Computed values

Task: estimate the DFT (r2SCAN) result for VMnRu (I4mm, #107).
Answer: average interband ε₂ between 800 and 2500 nm 32

Q: What does DFT (r2SCAN) give for YSc2Ru (P4/mmm, #123)?
A: The average interband ε₂ between 800 and 2500 nm is 35.

Q: What does DFT (r2SCAN) give for Sc2RuSn2 (C2/m, #12)?
A: The average interband ε₂ between 800 and 2500 nm is 30.

Q: What does DFT (r2SCAN) give for HfRh2Ag (P4/mmm, #123)?
A: The average interband ε₂ between 800 and 2500 nm is 21.

Q: What does DFT (r2SCAN) give for Hf4CuSi3 (Pmm2, #25)?
A: The average interband ε₂ between 800 and 2500 nm is 26.

Task: estimate the DFT (r2SCAN) result for La2Pt3CuAs4 (P-4m2, #115).
Answer: average interband ε₂ between 800 and 2500 nm 30

Q: What does DFT (r2SCAN) give for HfPt7 (I4/mmm, #139)?
A: The average interband ε₂ between 800 and 2500 nm is 63.

Task: estimate the DFT (r2SCAN) result for HfNi2B4 (Immm, #71).
Answer: average interband ε₂ between 800 and 2500 nm 29

Task: estimate the DFT (r2SCAN) result for ScCr2C2 (Fddd, #70).
Answer: average interband ε₂ between 800 and 2500 nm 38

Q: What does DFT (r2SCAN) give for HoRu2P2 (I4/mmm, #139)?
A: The average interband ε₂ between 800 and 2500 nm is 22.

Q: What does DFT (r2SCAN) give for TiRuIrPt (Pmmm, #47)?
A: The average interband ε₂ between 800 and 2500 nm is 32.

Q: What does r2SCAN+rVV10 give for CoSe2 (P-3m1)?
A: The average interband ε₂ between 800 and 2500 nm is 25.